DFT results

Fe2Co5Ni [I4/mmm] by DFT (PBEsol) (remark: doubtful: two programs disagree under PBEsol) -> mean density of states in a window of roughly ±0.4 eV centred on E_F 1.105 states/eV per atom, near-E_F spin polarization -39.16 %
YNiIn [P31m] by hybrid DFT (HSE06) -> mean density of states in a window of roughly ±0.4 eV centred on E_F 0.525 states/eV per atom